| Compound | Space group | Case | Functional | Remark | Result |
|---|---|---|---|---|---|
| gas-phase reaction CH3CH2CCH → CH2CCH + CH3 | - | - | optB88-vdW//PBE0-D3(BJ) | - | heat of reaction, ΔH, at 298 K 303.3 kJ mol⁻¹ |
| non-crystalline HfF4 | - | reaction Hf(acac)2* + F* + Hacac(g) → Hf(acac)3* + HF(g) at a top Hf atom (originally bonded to 6 F), 1.39 nm^2 surface supercell | r2SCAN+rVV10 | not checked against measurements; a state may be metastable; crowded by its periodic images; includes a rearrangement of the surface; one site of one small amorphous model | ligand-uptake reaction energy 0.42 eV |
| gas-phase SnCl3(NiPr2) fragmentation yielding SnCl3 and NiPr2 | - | - | ωB97M-V//ωB97X-D3(BJ) | not checked against measurements | bond dissociation energy at 0 K 2.55 eV |
| amorphous Si3N4 with 4.3×10¹⁴ cm⁻² NH2 and 4.3×10¹⁴ cm⁻² NH | - | reaction [C2H3O2]* + Hf(OiPr)4 → OiPr* + [C2H3O2]Hf(OiPr)3 (Hf(OiPr)4 = tetraisopropoxohafnium) at a full inhibitor layer of acetic acid (bound by AcOH + NH2* → C2H3O2* + NH3; 4.3 per nm²), less one molecule per cell,, simulation cell cross-section 1.16 nm² | rev-vdW-DF2//r2SCAN+rVV10 | not checked against measurements; crowded by its periodic images; from a constrained structure, not a true saddle; its edge-sharing tetrahedra may be unusually reactive; one patch of a glass that a learned potential made; the slab has a lower form | E_a from the adsorbed state 1.98 eV |
| Cu2O(100) with 5.6 bridging OH per nm² (a model of copper's native oxide) | - | bis(ethylcyclopentadienyl)ruthenium adsorbed on a full inhibitor layer of ethanol (bound by EtOH + OH* → C2H5O* + H2O; 5.6 per nm²), less one molecule per cell,, 1.43 nm² cell | r2SCAN+rVV10 | - | shortest H(molecule)–H(inhibitor) distance 2.00 Å; height of the precursor Ru atom above the topmost heavy atom of the undisturbed layer 1.8 Å; sum of the Bader net atomic charges over the adsorbed molecule 0.01 e |
| reaction Ir(EtCp)(chd)* → Ir(cyclo[CH2CHCHCHCHCH])(EtCp)* + H* on Ir(111) precovered with 7.4 O per nm² | - | 1.61 nm² cell, chd: 1,3-cyclohexadiene | r2SCAN+rVV10//rev-vdW-DF2 | the same calculation in rev-vdW-DF2 missed its lab check on clean surfaces' barriers; any barrier to entering the layer is left out | E_TS − E(gas-phase reactant) -1.02 eV |
| surface reaction SiBr(ads) → Br(ads) + Si(ads) on Mo(111) | - | - | harmonic transition-state theory on r2SCAN+rVV10//rev-vdW-DF2 | the same calculation in rev-vdW-DF2 missed its lab check on barriers; no saddle, as the path falls straight to the products; a reactant or product has no intact minimum | log10 k_b (s⁻¹ per site, unit coverages) at 300 °C 0.4 |
| single Sn atom on free-standing monolayer 1H-TaS2 with a single Ta vacancy | - | - | rev-vdW-DF2 | not checked against measurements; leaving the opening costs more | through-sheet diffusion barrier from the deepest site 1.02 eV |
| neutral Cu atom interacting with a neutral As atom in vacuum | - | pair energy minus the sum of the isolated-atom energies, lowest state found | scalar-relativistic CCSD(T) | not checked against measurements | interaction energy at a separation of 0.25 Å 9802.6 eV; interaction energy at a separation of 0.7 Å 482.1 eV; interaction energy at a separation of 0.8 Å 286.6 eV; interaction energy at a separation of 0.9 Å 166.8 eV; interaction energy at a separation of 1 Å 98.15 eV; interaction energy at a separation of 1.1 Å 59.24 eV |
| diamond cubic Si | Fd-3m | Ge on Si's site next to S on Si's site, charge 0, atom: Si with 3 Si at 2.34 to 2.35 Å and 1 S at 2.36 Å, 2.4 Å from the defect | PBEsol ΔSCF on r2SCAN geometries | such values missed their lab check; one k-point can split like atoms by about 0.3 eV; the frozen core may make Si's shifts 10 to 20% too large; less sure, as charge may have moved towards the hole | binding-energy shift of the Si 2p photoemission peak from its position in the defect-free material 0.47 eV |
| α-quartz silica | - | silicon interstitial, spin magnetic moments of 0 and 1 μB in charge states +2 and +1, respectively, metastable in charge state +1 | r²SCAN | such energies were too low in their lab check | vertical transition energy for radiative electron capture, initial charge state +2 0.91 eV; Franck-Condon photoionization energy for electron release from charge +1 3.97 eV; E_em^vert (h⁺ capture, initial q = +1) 2.63 eV; vertical absorption energy for exciting a valence band electron to the defect at charge +2 5.69 eV |
| CH3CCH on the Mo/Si-terminated (110) surface of tetragonal MoSi2 | - | - | detailed balance with unit sticking on rev-vdW-DF2 | this method missed its lab check on binding energies | desorption rate constant at 200 °C, log10(k/s⁻¹) -12.8; desorption rate constant at 300 °C, log10(k/s⁻¹) -7.5; desorption rate constant at 400 °C, log10(k/s⁻¹) -3.7 |
| cubic tantalum nickel silicide Ta3Ni2Si | Fd-3m | structure optimized with r2SCAN | r²SCAN | - | mean Fermi velocity v_F 1.52 ×10⁵ m/s |
| gas-phase SiH(NH2)3 fragmentation yielding SiH(NH2)2 and NH2 | - | - | B2GP-PLYP-D3(BJ)//ωB97X-D3(BJ) | not checked against measurements | bond dissociation energy at 0 K 4.68 eV |
| Ag | Fm-3m | Ti on Ag's site next to a vacancy of Ag, in the lowest form on its migration path | r²SCAN | a rival form or path lies close; a doubtful electronic state; the same calculation in PBEsol missed its lab check | V_rel -4.9 Å3 |
| self-supporting (001)-cut sheet of tetragonal anatase (I41/amd) TiO2 made up of 3 layers of cations | - | zero adsorbate coverage | one-shot HSE06 on r2SCAN+rVV10 orbitals and geometries | this method missed its lab check; the k-mesh can miss a band edge | IP (bulk VBM, average of both sides) 7.97 eV |
| amorphous In-Zn mixed oxide with a molar In-to-Zn ratio of 2:1 | - | O atom (bonded to 2 In and 2 Zn; to 3 In and 2 Zn without the defect; 3.24 Å from the defect) at an O vacancy holding one H (charge -1; as H on metal; the missing O was bonded to 3 In; nearest metals In at 2.0 Å, In at 2.0 Å, In at 2.2 Å, In at 3.3 Å and In at 3.8 Å) | LAK on r2SCAN geometries | such values missed their lab check; a learned potential made the glass; the structure isn't a minimum in HSE06; it may ionize in a larger cell; metals trap two of the electrons, and in HSE06 such forms are almost never as stable as charge +1; includes a lasting rearrangement of the glass | ¹⁷O QCC (C_Q) -2.60 MHz |
| 5-layer stack of GaS in AbbA CaaC AbbA CaaC AbbA stacking | - | stacking sequence read from the bottom up, capital letters denote anions | HSE06 on r2SCAN+rVV10 geometries | not checked against measurements | site-averaged electrostatic potential difference φ_2 − φ_1 (layers indexed bottom to top) 13.9 mV; site-averaged electrostatic potential difference φ_3 − φ_2 (layers indexed bottom to top) -6.8 mV; site-averaged electrostatic potential difference φ_4 − φ_3 (layers indexed bottom to top) 6.8 mV; site-averaged electrostatic potential difference φ_5 − φ_4 (layers indexed bottom to top) -13.9 mV |
| bare Ru(0001) | - | reaction Hf(NMe2)4 → Hf(NMe2)3* + NMe2* (Hf(NMe2)4 = tetrakis(dimethylamido)hafnium) at a full inhibitor layer of butylphosphonic acid (bound by BuPO3H2 → PC4H10O3* + ½ H2; 5.7 per nm²), 1.57 nm² cell, gas at 10 Pa | transition-state theory on r2SCAN+rVV10 | not checked against measurements; a structure isn't fully relaxed; a surface atom is drawn up, over an unknown barrier; from a constrained structure, not a true saddle; the reference layer relaxed to a lower form; with estimated vibrations | log10 of the prefactor of the reaction from the adsorbed state in s⁻¹ at 250 °C 8.6; decadic logarithm of the rate coefficient in s⁻¹ for reaction out of the adsorbed state at 250 °C -55.1 |
| amorphous InGaZnO4 (a-InGaZnO4) | - | O atom (bonded to 1 In and 2 Ga; 3.43 Å from the defect) at an O vacancy (charge 0; the missing O was bonded to 1 In and 2 Zn; nearest metals Zn at 1.9 Å, In at 1.9 Å, Zn at 2.3 Å, Ga at 2.8 Å and Ga at 3.0 Å) | HSE06 on r2SCAN geometries | such values missed their lab check; a learned potential made the glass | ¹⁷O QCC (C_Q) 5.73 MHz |
| beta-silicon carbide | - | germanium on the carbon site, net charge: +2, unpaired electrons: 2, free-carrier scattering omitted | HSE06 (partly with r2SCAN force constants) + T-matrix and Boltzmann transport | the same calculation in r2SCAN missed its lab check on dopants that give free carriers; the defect's scattering is probably a little low; leaves out scattering by the defect's spin or reorientation; may not be converged in the phonon mesh; rough, as its electronic state depends on the k-points | defect concentration n_d that lowers κ_L by 10% at 300 K 1.5e+18 per cm³; defect concentration n_d that lowers κ_L by 50% at 300 K 3.7e+19 per cm³ |
| interstitial B at the (112)[1-10] symmetric tilt grain boundary in θ-CuAl2 | - | area per solute atom of 0.83 nm² | GGA-PBEsol | not checked against measurements; the fracture surfaces are metastable | Rice-Wang change in work of separation per solute atom, solute at its most stable site on either fracture surface (negative if embrittling) -0.41 eV |
| SiF4 adsorbed on Ge(100)-(2×1), with one Cl on each dimer atom | - | coverage 0.78 per nm², intact | rev-vdW-DF2//r2SCAN+rVV10 | not checked against measurements | E_ads (negative for stable adsorption) -0.12 eV |
| gas-phase dissociative ionization e⁻ + Si(allyl)F3 → SiF3⁺ + allyl + 2 e⁻ | - | - | PBE0-D3(BJ)//ωB97X-D3(BJ) | not checked against measurements | thermochemical threshold at 0 K 12.66 eV |
| atomic F adsorbed on hydroxylated MgO(111), with 13.1 bridging OH per nm² | - | coverage 1.09 per nm², reacted: on 3 Mg, HO came loose from the slab, and in the surface 3 Mg-O bonds opened | rev-vdW-DF2//r2SCAN+rVV10 | not checked against measurements; other products may be lower | energy change on reactive adsorption of the gas-phase molecule (negative if exothermic) -2.54 eV |
| oxygen vacancy in amorphous indium–gallium–zinc oxide (In:Ga:Zn atomic ratio 2:1:1) | - | realization no. 3 of the 171-atom cell | r²SCAN | a learned potential made the glass; not checked against measurements; the RPA puts such levels lower in energy | E_c − E(+2/0), lowest-energy site for each charge state -0.50 eV |
| the reaction cyclo[C(CC)CCHCHCH]* → cyclo[CCCHCHCH]* + C2* on Al/Ir-terminated IrAl(110) | - | - | optB88-vdW//rev-vdW-DF2 | not checked against measurements | ΔE_r (each adsorbed species calculated separately) 0.22 eV |
| AlH2Br* dissociation to AlHBr* + H* on the Al3Sc(111) surface exposing both Al and Sc | - | - | optB88-vdW//rev-vdW-DF2 | this method puts whole depositions too far uphill | ΔE_r (each adsorbed species calculated separately) -0.45 eV |
| the aqueous cleavage of the Si-O bond of Si(OPO(OH)2)(OSiH3)2-OSiH3 (a cluster model of SiO2) by water (helped by H3PO4) | - | 3 further explicit waters, etchant at 1 mol/L, associative path | ωB97M-V/SMD//B3LYP-D4 | this method missed its lab check; in ωB97M-V/SMD it lies below a neighboring minimum, so is no barrier from that side | free energy of the third transition state (Si-O bond breaking) with respect to the isolated reactants at 25 °C 33.0 kJ mol⁻¹ |
| amorphous HfO2 between Ti3AlC(001) electrodes | - | O atom (bonded to 1 Al at 1.96 Å, 2 Hf at 2.12 to 2.16 Å and 1 Ti at 2.54 Å; 1.8 Å into the amorphous HfO2 from the electrode's outer plane) in a stack | r2SCAN ΔSCF | atoms' shifts narrowly missed their lab check; one small model of the interface; the stack's own moments are left out; the shift's zero is unsure by a few tenths of an eV | O 1s CLS vs. mean BE in a-HfO2 at 3–5.5 Å from the metal -0.27 eV |
| solid-to-gas transition of Ta4Cl16F4 | - | molecular solid, I-4, 1 f.u. per primitive cell | PBE0-D4//rev-vdW-DF2 | the same calculation in rev-vdW-DF2 missed its lab check on differences between like compounds | electronic sublimation energy (no vibrational corrections) 131.9 kJ mol⁻¹; molar enthalpy of sublimation at T = 298 K 126.9 kJ mol⁻¹; change in D4 dispersion energy on sublimation (static, gas minus crystal) 157.5 kJ mol⁻¹ |
| gas-phase dissociative electron attachment e⁻ + Zr(SiH3)(OMe)3 → Zr(OMe)3 + SiH3⁻ | - | - | PBE0-D3(BJ)//ωB97X-D3(BJ) | not checked against measurements | thermochemical threshold at 0 K 1.29 eV |